First-principles data

Au1 Ni2 Ti1 in Fm3̄m was studied in PBE, where its average volume per atom equals 14 Å^3/atom.